## CoNi2Cu2Al5 (P4mm), Mn substituting for Cu (next to 8 Al, 5 Cu and 1 Ni), 1 in 8
DFT (r2SCAN) results
remark: doubtful
net μ_spin per cell: 5.111 μB

## stibnite Sb2S3, rhenium on the antimony site (Re_{Sb}) (5-fold site), 1/16 substitution
vdW-DF results
net μ_spin per cell: 2 μB
largest local magnetic moment (spin contribution): 1.219 μB

## tavorite FeSO4F (C2/c, monoclinic), titanium on the iron site (Ti_{Fe}), 1/4 substitution
LDA+U results
remark: not the ground state
net μ_spin per cell: 14 μB
largest local magnetic moment (spin contribution): 4.094 μB

## orthorhombic MgSiN2 (Pna21), Mn substituting for Si, 1 in 8
DFT-PBEsol results
net μ_spin per cell: 3 μB
largest local magnetic moment (spin contribution): 2.304 μB

## Sr3PbTe4 (Pmmm, orthorhombic), neutral vacancy on the lead sublattice (V_{Pb}), supercell of 32 atoms
DFT-PBEsol results
remark: doubtful
net μ_spin per cell: 0.401 μB
largest local magnetic moment (spin contribution): 0.103 μB

## ZrMnGe2 (P4/nmm), Mo substituting for Mn, 1 in 8
DFT (LDA) results
remark: doubtful: the result may owe much to the strain of another method's geometry
net μ_spin per cell: 17.29 μB
largest local magnetic moment (spin contribution): 3.033 μB

## SrBi2O4 (C2/m, monoclinic), palladium on the bismuth site (Pd_{Bi}) (site 2 of 2), x_Pd = 25%
vdW-DF-C09 results
remark: doubtful: the moment doesn't fit the electron count, so bands are partly filled on this k-mesh
net μ_spin per cell: 0.801 μB
largest local magnetic moment (spin contribution): 0.299 μB

## Ca3ZnMnO6 (R-3c, rhombohedral), lithium on the zinc site (Li_{Zn}), 1/4 substitution
DFT (r2SCAN) results
remark: not the ground state
net μ_spin per cell: 11 μB
largest local magnetic moment (spin contribution): 2.553 μB